Simulation summary

aqueous conversion of [Ca(NH2OH)(H2O)7]²⁺ (square antiprismatic, singlet, ligand bound by 1 O on N, protonated at amine N) to [Ca(NH2OH)(H2O)7]²⁺ (square antiprismatic, singlet, ligand bound by 1 amine N, protonated at O on N), ligand, in any protonation state: hydroxylamine
functional: ωB97M-V/SMD//B3LYP-D4 with 12 explicit outer waters and a learned potential's vibrations
remark: not checked against measurements; unsure by about 10 kJ/mol
standard Gibbs energy change at 25 °C: 27.0 kJ/mol

aqueous conversion of [ZrCl2(H2O)6]²⁺ (dodecahedral, singlet) to [ZrCl2(H2O)5]²⁺ (pentagonal bipyramidal, singlet), balanced by liquid water
functional: ωB97M-V/SMD//B3LYP-D4 with no outer waters
remark: not checked against measurements
standard Gibbs energy change at 25 °C: 4.7 kJ/mol

aqueous conversion of [RuO(O2)(OH)3]⁻ (trigonal bipyramidal, triplet, ligand bound by 1 O) to [RuO2(HO2)(OH)2]⁻ (trigonal bipyramidal, singlet, ligand bound by 1 O, protonated at O), balanced by liquid water; ligand, in any protonation state: peroxide
functional: PBE0-D3(BJ)/SMD//B3LYP-D4 with no outer waters
remark: not checked against measurements; a ligand is largely a radical, so the oxidation state is only formal
standard Gibbs energy change at 25 °C: 32.8 kJ/mol

aqueous conversion of [Ti(C2H7O7P2)(OH)(H2O)3]²⁺ (octahedral, singlet, ligand bound by 2 phosphoryl O, protonated at alcohol O and phosphoryl O ×3) to [Ti(C2H8O7P2)(OH)2(H2O)2]²⁺ (octahedral, singlet, ligand bound by 2 phosphoryl O, protonated at alcohol O and phosphoryl O ×4), balanced by liquid water; ligand, in any protonation state: 1-hydroxyethane-1,1-diphosphonate
functional: LC-ωPBE-D3(BJ)/SMD//B3LYP-D4 with no outer waters
remark: not checked against measurements
standard Gibbs energy change at 25 °C: 10.2 kJ/mol

aqueous conversion of [Zn(C2H3N4)(H2O)5]⁺ (octahedral, singlet, ligand bound by 1 ring N) to [Zn(C2H4N4)(OH)(H2O)3]⁺ (trigonal bipyramidal, singlet, ligand bound by 1 ring N, protonated at ring N), balanced by liquid water; ligand, in any protonation state: 3-amino-1,2,4-triazole
functional: PBE0-D3(BJ)/SMD//B3LYP-D4 with no outer waters
remark: not checked against measurements
standard Gibbs energy change at 25 °C: -12.3 kJ/mol

the aqueous conversion of [CeF4(H2O)4] (dodecahedral, singlet) to [CeF4(H2O)3] (pentagonal bipyramidal, singlet), balanced by liquid water
functional: LC-ωPBE-D3(BJ)/SMD//B3LYP-D4 with no outer waters
remark: not checked against measurements
standard Gibbs energy change at 25 °C: -12.2 kJ/mol

aqueous conversion of [Zr(CH3O3S)(OH)3(H2O)2] (distorted octahedral, singlet, ligand bound by 1 sulfuryl O) to [Zr(CH3O3S)(OH)3(H2O)3] (capped octahedral, singlet, ligand bound by 1 sulfuryl O), balanced by liquid water; ligand, in any protonation state: methanesulfonate
functional: PBE0-D3(BJ)/SMD//B3LYP-D4 with no outer waters
remark: not checked against measurements
standard Gibbs energy change at 25 °C: 28.6 kJ/mol

aqueous conversion of [W(OH)3(H2O)3]⁺ (distorted octahedral, triplet) to [W(OH)3(H2O)2]⁺ (trigonal bipyramidal, triplet), balanced by liquid water
functional: LC-ωPBE-D3(BJ)/SMD//B3LYP-D4 with no outer waters
remark: not checked against measurements
standard Gibbs energy change at 25 °C: 5.7 kJ/mol

aqueous conversion of [Ta(C3H6NO3)(OH)4] (octahedral, singlet, ligand bound by 1 alcohol O and 1 carboxyl O, protonated at amine N) to [Ta(C3H5NO3)(OH)3(H2O)] (pentagonal bipyramidal, singlet, ligand bound by 1 alcohol O, 1 amine N and 1 carboxyl O), balanced by liquid water; ligand, in any protonation state: L-serinate
functional: ωB97M-V/SMD//B3LYP-D4 with no outer waters
remark: not checked against measurements
standard Gibbs energy change at 25 °C: 12.0 kJ/mol

aqueous conversion of [Nb(C6H6O7)(OH)3] (distorted octahedral, singlet, ligand bound by 1 alcohol O and 2 carboxyl O, protonated at carboxyl O ×2) to [Nb(C6H6O7)(OH)3(H2O)] (octahedral, singlet, ligand bound by 1 alcohol O and 1 carboxyl O, protonated at carboxyl O ×2), balanced by liquid water; ligand, in any protonation state: citrate
functional: ωB97M-V/SMD//B3LYP-D4 with no outer waters
remark: not checked against measurements
standard Gibbs energy change at 25 °C: 7.1 kJ/mol

aqueous conversion of [CuI(H2O)3] (distorted tetrahedral, singlet) to [CuI(H2O)2] (trigonal planar, singlet), balanced by liquid water
functional: r2SCAN-D4/SMD//B3LYP-D4 with no outer waters
remark: not checked against measurements
standard Gibbs energy change at 25 °C: -5.1 kJ/mol

aqueous conversion of [Pb(C6H5O7)(H2O)2]⁻ (roughly square pyramidal, singlet, ligand bound by 1 alcohol OH and 2 carboxyl O, protonated at coordinated alcohol O) to [Pb(C6H5O7)]⁻ (trigonal pyramidal, singlet, ligand bound by 1 alcohol OH and 2 carboxyl O, protonated at coordinated alcohol O), balanced by liquid water; ligand, in any protonation state: citrate
functional: ωB97M-V/SMD//B3LYP-D4 with no outer waters
remark: not checked against measurements
standard Gibbs energy change at 25 °C: -5.7 kJ/mol

aqueous conversion of [SiO2F(OH)]²⁻ (tetrahedral, singlet) to [SiF(OH)5]²⁻ (octahedral, singlet), balanced by liquid water
functional: PBE0-D3(BJ)/SMD//B3LYP-D4 with no outer waters
remark: not checked against measurements
standard Gibbs energy change at 25 °C: 33.9 kJ/mol

aqueous conversion of [B(HO2)2(OH)2]⁻ (tetrahedral, singlet, ligand bound by 2 O, protonated at O ×2) to [B(HO2)(O2)(OH)]⁻ (tetrahedral, singlet, ligand bound by 3 O, protonated at O), balanced by liquid water; ligand, in any protonation state: peroxide
functional: PBE0-D3(BJ)/SMD//B3LYP-D4 with no outer waters
remark: not checked against measurements
standard Gibbs energy change at 25 °C: 19.8 kJ/mol

aqueous conversion of [BiF2(H2O)5]⁺ (distorted pentagonal bipyramidal, singlet) to [BiF2(H2O)4]⁺ (octahedral, singlet), balanced by liquid water
functional: LC-ωPBE-D3(BJ)/SMD//B3LYP-D4 with no outer waters
remark: not checked against measurements
standard Gibbs energy change at 25 °C: -2.8 kJ/mol

the aqueous conversion of [Pb(C6H4O2)(H2O)2] (distorted seesaw, singlet, ligand bound by 2 phenolic O) to [Pb(C6H4O2)(H2O)] (trigonal pyramidal, singlet, ligand bound by 2 phenolic O), balanced by liquid water; ligand, in any protonation state: catecholate
functional: r2SCAN-D4/SMD//B3LYP-D4 with no outer waters
remark: not checked against measurements
standard Gibbs energy change at 25 °C: -3.7 kJ/mol